Calculated properties

[rev-vdW-DF2] PbBi2S4 (R-3m): elastic tensor component C13 = 23.01 GPa, elastic tensor component C33 = 41.44 GPa, elastic tensor component C44 = 25.31 GPa, Poisson's ratio (Voigt–Reuss–Hill average) = 0.241